Q: What does DFT-r2SCAN give for SnFeAg2S4 (#121)?
A: The shortest Fe–S distance is 2.32 Å, the shortest Sn–S distance is 2.44 Å and the shortest Ag–S distance is 2.54 Å.